DFT results

Compound	System	Functional	Remark	Activation energy [eV]	Barrier of the reverse reaction (largest minimum-to-saddle energy rise) [eV]
α-cristobalite SiO2(101) with a single-silanol density of 4.9 nm⁻²	reaction O-H* + O-SiH2(NEt2)* → (O)2SiH2* + HNEt2 (later ligand exchange; following O-H* + SiH2(NEt2)2 → O-SiH2(NEt2)* + HNEt2; the grafted Si is bonded to one O of the surface), simulation cell of area 1.63 nm²	RPBE//r2SCAN+rVV10	r2SCAN+rVV10 missed its lab check on barriers	0.91	0.97